formula, case, theory, remark, result
"OH-terminated m-HfO2(-111) (terminal OH: 2.3 nm⁻², bridging OH: 2.3 nm⁻²)", "S atom (bonded to H and C, and to Hf of the surface; donating an H bond to O) of intact adsorbed MeSH, areal coverage of 0.76 per square nanometer", r²SCAN ΔSCF on r²SCAN+rVV10 geometries, not checked against measurements, core-level S 2p3/2 binding-energy shift (relative to S bonded to H and C in gaseous MeSH) -1.05 eV; initial-state part of the S 2p3/2 shift (relative to S bonded to H and C in gaseous MeSH) 0.67 eV; final-state (screening) part of the S 2p3/2 shift (relative to S bonded to H and C in gaseous MeSH) -1.72 eV
"CoSi2(111) without adsorbates, its outer trilayer consisting of one Co plane between two Si planes", "S atom (bonded to 3 Si of the surface) of adsorbed atomic S, areal coverage of 0.91 per square nanometer", PBEsol ΔSCF on r²SCAN+rVV10 geometries, not checked against measurements; a bond of the surface opens, work-function-corrected S 2p3/2 binding energy shift vs. S with 2 bonded H neighbours in H2S vapour (Φ of the adsorbate-free surface added) -3.21 eV
bare Mo(110) slab, "S atom (bonded to 4 Mo of the surface) of reacted COS (split into CO (on Mo) and S (on Mo)), areal coverage of 0.89 per square nanometer", r²SCAN ΔSCF on r²SCAN+rVV10 geometries, not checked against measurements; other products may be lower, "S 2p3/2 XPS chemical shift referenced to S bonded to C in the free COS molecule after addition of the adsorbate-free surface's work function -4.45 eV; initial-state contribution to the sulfur 2p3/2 chemical shift from sulfur bonded to carbon in COS vapour, corrected by adding the adsorbate-free substrate's work function -0.29 eV; electronic relaxation part of the work-function-corrected sulfur 2p3/2 XPS shift vs. S attached to C in COS vapour (Φ of the adsorbate-free surface added) -4.16 eV"